* amorphous form of InGaZnO4, O atom (bonded to 2 In and 1 Ga; 2.82 Å from the defect) at an O vacancy holding one H (charge +1; as H on metal; the missing O was bonded to 2 Ga and 1 Zn; nearest metals Ga at 1.8 Å, Zn at 1.8 Å, Ga at 2.9 Å, Zn at 3.8 Å and Ga at 3.9 Å): r²SCAN (remark: such values missed their lab check; a learned potential made the glass) ¹⁷O quadrupole coupling C_Q (eQV_zz/h) 4.70 MHz, quadrupolar asymmetry 0.41
* a single Ag adatom on Ag(111) under 3% of biaxial compression: GGA-PBEsol (remark: not checked against measurements) hopping diffusion barrier E_hop along the lowest-barrier direction 0.048 eV
* amorphous oxide with a metal composition of In:Ga:Zn = 2:1:1, O atom (bonded to 2 In, 1 Ga and 1 Zn at 1.85 to 2.33 Å), defect-free, quenched sample 2: LAK on r2SCAN geometries (remark: such values missed their lab check; a learned potential made the glass) ¹⁷O quadrupole coupling C_Q (eQV_zz/h) -2.41 MHz
* hydroxylated α-Al2O3(0001) (15.3 bridging OH/nm²), ordered monolayer of the aminosilane C15H35NSi (O-H* + R-SiMe2(NMe2) → O-SiMe2R* + HNMe2, R = undecyl): rev-vdW-DF2 (remark: this kind of calculation missed its lab check) most favourable monolayer density in terms of energy per molecule (of 2.04, 2.56 and 3.41) 2.56 molecules/nm²